amorphous In-Zn oxide (In:Zn = 1:1), O atom (bonded to 1 In and 2 Zn; 2.68 Å from the defect) at an O vacancy (charge +2; the missing O was bonded to 4 In; nearest metals In at 1.7 Å, In at 2.5 Å, In at 2.7 Å, In at 2.7 Å and Zn at 3.5 Å) / LAK on r2SCAN geometries (remark: such values missed their lab check; a learned potential made the glass; the structure isn't a minimum in HSE06) / C_Q (e²qQ/h) of ¹⁷O: 1.62 MHz
amorphous InZnO_x (In/Zn = 5/1), O atom (bonded to 4 In at 2.05 to 2.47 Å) (the higher in coupling of 2 such), defect-free, melt-quenched sample 7 / r2SCAN with semicore states (remark: such values missed their lab check; a learned potential made the glass) / C_Q (e²qQ/h) of ¹⁷O: -3.27 MHz
amorphous phase of In-Ga-Zn-O with 2:3:1 cation stoichiometry, O atom (bonded to 1 In, 1 Ga and 1 Zn; 2.89 Å from the defect) at an O vacancy holding two H (charge 0; as two H on metals; the missing O was bonded to 1 In and 2 Ga; nearest metals In at 1.9 Å, Ga at 2.0 Å, Ga at 2.5 Å, Ga at 3.2 Å and Ga at 3.6 Å) / LAK on r2SCAN geometries (remark: such values missed their lab check; a learned potential made the glass; includes a lasting rearrangement of the glass) / C_Q (e²qQ/h) of ¹⁷O: 4.88 MHz
a-InGaZnO4 (low density, 4.75 g/cc), O atom (bonded to 1 Ga and 3 Zn; to 1 Ga and 2 Zn without the defect; 2.44 Å from the defect) at an O vacancy with one H 4.1 Å away (charge +1; as H on metal; the missing O was bonded to 2 Ga and 1 Zn; the metals nearest to the vacant site are Zn at 2.0 Å, Ga at 2.5 Å, Ga at 3.3 Å, In at 3.6 Å and In at 3.7 Å) / LAK on r2SCAN geometries (remark: such values missed their lab check; a learned potential made the glass; includes a lasting rearrangement of the glass) / C_Q (e²qQ/h) of ¹⁷O: 2.99 MHz
amorphous GaZnO_x (Ga/Zn = 1/5), O atom (bonded to 1 Ga and 2 Zn; 3.77 Å from the defect) at interstitial H (charge +1; as a hydroxyl; nearest metals Ga at 2.4 Å, Zn at 2.4 Å, Zn at 2.5 Å, Ga at 2.6 Å and Zn at 2.7 Å) / r2SCAN (remark: such values missed their lab check; a learned potential made the glass) / C_Q (e²qQ/h) of ¹⁷O: 4.27 MHz / quadrupole asymmetry parameter η: 0.78
amorphous In-Ga oxide (In:Ga = 1:2), O atom (bonded to 1 In and 2 Ga; 3.06 Å from the defect) at interstitial H (charge +1; as a hydroxyl; nearest metals Ga at 2.4 Å, Ga at 2.5 Å, In at 2.6 Å, Ga at 2.9 Å and In at 3.3 Å) / HSE06 on r2SCAN geometries (remark: such values missed their lab check; a learned potential made the glass; includes a lasting rearrangement of the glass) / C_Q (e²qQ/h) of ¹⁷O: 4.49 MHz
amorphous In-Ga-Zn oxide (In:Ga:Zn = 1:3:6), O atom (bonded to 1 In and 3 Zn; 3.18 Å from the defect) at interstitial H (charge -1; as a hydroxyl; nearest metals Zn at 2.3 Å, Zn at 2.3 Å, Zn at 2.6 Å, Zn at 2.7 Å and In at 2.8 Å) / HSE06 on r2SCAN geometries (remark: such values missed their lab check; a learned potential made the glass; metals trap two of the electrons, and in HSE06 such forms are almost never as stable as charge +1) / C_Q (e²qQ/h) of ¹⁷O: 2.23 MHz
amorphous phase of In-Ga-Zn-O with 5:1:3 cation stoichiometry, O atom (bonded to 2 In, 1 Ga and 1 Zn; 3.68 Å from the defect) at interstitial H (charge +1; as a hydroxyl; nearest metals Zn at 2.4 Å, Ga at 2.4 Å, In at 2.4 Å, In at 2.5 Å and Zn at 2.6 Å) / r2SCAN (remark: such values missed their lab check; a learned potential made the glass) / C_Q (e²qQ/h) of ¹⁷O: 2.25 MHz / quadrupole asymmetry parameter η: 0.42
amorphous GaZnO_x (Ga/Zn = 2/1), O atom (neighbours Ga at 1.82 Å (which has 5 O), Ga at 1.82 Å (4 O), Zn at 1.98 Å (4 O); 2.67 Å from the defect) at interstitial H (charge -1; as H on metal; nearest metals Ga at 1.5 Å, Zn at 2.4 Å, Ga at 2.5 Å, Ga at 2.9 Å and Ga at 3.3 Å) / HSE06 on r2SCAN geometries (remark: such values missed their lab check; a learned potential made the glass; usually not the lowest form at this charge) / C_Q (e²qQ/h) of ¹⁷O: 5.52 MHz / quadrupole asymmetry parameter η: 0.85
amorphous Ga-Zn oxide (Ga:Zn = 1:1), O atom (bonded to 2 Ga and 1 Zn at 1.81 to 1.98 Å), defect-free, quenched sample 7 / LAK on r2SCAN geometries (remark: such values missed their lab check; a learned potential made the glass) / C_Q (e²qQ/h) of ¹⁷O: -4.28 MHz
amorphous InGaO_x (In/Ga = 1/5), O atom (bonded to 3 Ga at 1.86 to 2.01 Å), defect-free, melt-quenched sample 7 / r2SCAN with semicore states (remark: such values missed their lab check; a learned potential made the glass) / C_Q (e²qQ/h) of ¹⁷O: 6.60 MHz
amorphous phase of In-Ga-Zn-O with 10:1:1 cation stoichiometry, O atom (bonded to 2 In and 1 Ga; to 3 In and 1 Ga without the defect; 3.55 Å from the defect) at interstitial H (charge +1; as a hydroxyl; nearest metals Ga at 2.4 Å, In at 2.6 Å, In at 2.8 Å, In at 2.9 Å and Zn at 3.2 Å) / HSE06 on r2SCAN geometries (remark: such values missed their lab check; a learned potential made the glass; includes a lasting rearrangement of the glass) / C_Q (e²qQ/h) of ¹⁷O: 4.35 MHz